Simulation summary

1. Sr2InTaO6 (I4/m, no. 87): DFT (PBEsol) lowest ω_opt(Γ) (< 0 if imaginary) -79.22 cm^-1